Simulation summary

Crystal, Space group, Theory, Result
monoclinic C14H16MnN2O6, P2_1/c, r2SCAN+rVV10, magnitude of the Mn quadrupole coupling constant 8.01 MHz; highest nuclear quadrupole resonance frequency of manganese 2.18 MHz
triclinic Mo2V13, P-1, r2SCAN, logarithmic derivative of the magnetic moment with respect to volume 7.59; bulk modulus of elasticity 166 GPa